First-principles data

Crystal & Theory & Remark & Pt Hirshfeld charge (product) [e] \\
\hline
gas-phase oxidative-addition pathway from Pt(CH$_3$)$_2$ + NH$_3$ to PtH(CH$_3$)$_2$(NH$_2$) & ωB97X-D3(BJ) & a species has a lower, rearranged form & 0.42 \\
gas-phase oxidative-addition pathway from Pt(CH$_3$)$_2$(CO) + SiH$_4$ to PtH(SiH$_3$)(CH$_3$)$_2$(CO) & ωB97X-D3(BJ) & the bond is only partly broken in the product & 0.29 \\